DFT results

At the DFT-r2SCAN level, rhombohedral Ba2 Ge1 Pt6 Sb1 (#166) shows a Bader partial charge averaged over Ba sites of 1.40 e, a Bader partial charge averaged over Pt sites of -0.67 e, a Bader partial charge averaged over Ge sites of 0.66 e and a Bader partial charge averaged over Sb sites of 0.57 e.